Calculated properties

amorphous HfO2 with 6.7 OH per nm², reaction O-H* + Hf(NMe2)4 → O-Hf(NMe2)3* + HNMe2 (Hf(NMe2)4 = tetrakis(dimethylamido)hafnium) at a full inhibitor layer of ethanol (bound by EtOH + OH* → C2H5O* + H2O; 5.9 per nm²), less one molecule per cell,, 1.19 nm² cell, gas at 10 Pa by transition-state theory on ωB97M-V//r2SCAN+rVV10 (remark: not checked against measurements; an unconfirmed saddle; one patch of a glass that a learned potential made; with estimated vibrations) → Ea(from adsorbed state, 250 °C) in the Arrhenius rate law 0.81 eV, log10 of the first-order rate constant for reaction of the adsorbed species, in s⁻¹, at 250 °C 2.1, common logarithm of the rate coefficient for the reverse process (per second) at 250 °C 12.0, decadic logarithm of the reaction probability per incident molecule at 250 °C -8.8